Simulation summary

With DFT-r2SCAN, we obtain for Al2Cu3Ge (R-3m) a mean density of states in a window of roughly ±0.2 eV centred on EF of 0.349 states/eV per atom, an isotropically averaged Drude plasma energy of 6.949 eV, a basal-plane Drude plasma energy ħω_p of 7.218 eV, an intraband plasma frequency ωp (E ∥ c) of 6.376 eV, a (ρλ)_avg over directions of 9.005 10⁻¹⁶ Ω m² and a ρλ perpendicular to the c-axis of 8.607 10⁻¹⁶ Ω m².

With DFT (LDA), we obtain for Ta₂Fe₂Ir₃Rh intermetallic (#69) a mean density of states in a window of roughly ±0.2 eV centred on EF of 0.846 states/eV per atom, a spin polarization near the Fermi level of -32.40 % and a max. atomic spin moment ms of 1.415 Bohr magnetons.

Calculations on InAl4N3As2 (R3m) (on the lattice of InGa4N3As2) with DFT-r2SCAN yield a mean density of states in a window of roughly ±0.2 eV centred on EF of 0.093 states/eV per atom.

Calculations on NbCdGa2 (P4/mmm) (on the lattice of HfCdGa2) with DFT-PBEsol yield a mean density of states in a window of roughly ±0.2 eV centred on EF of 0.678 states/eV per atom and a Fermi-surface average of vF of 4.185 10⁵ m/s.

Calculations on HfSnS2Te2 (P3m1) with rVV10 yield a mean density of states in a window of roughly ±0.2 eV centred on EF of 0.229 states/eV per atom, an arithmetic mean of the Voigt and Reuss shear moduli of 16.04 GPa, a Young's modulus (Voigt–Reuss–Hill average) of 41.30 GPa, a c11 of 77.87 GPa, a c12 of 26.01 GPa and a c13 of 15.33 GPa.

Calculations on LuB2C2 (I4/mcm) with DFT-r2SCAN yield a mean density of states in a window of roughly ±0.2 eV centred on EF of 0.151 states/eV per atom.

Calculations on HfWN₂ (hafnium tungsten nitride) (#187) with DFT-HSE06 yield a mean density of states in a window of roughly ±0.2 eV centred on EF of 0.325 states/eV per atom and a Fermi-surface average of vF of 6.952 10⁵ m/s.

Calculations on PtPdAg4 (Pmmm) with DFT-r2SCAN yield a mean density of states in a window of roughly ±0.2 eV centred on EF of 0.273 states/eV per atom.